When monoclinic Ge₂HfO₈Sn [C2/m, #12] is calculated with DFT-r2SCAN, the calculated band gap is 2.6 eV.

When rhombohedral CInOY [R3̄m, #166] is calculated with SOGGA, the calculated band gap is 0.5 eV.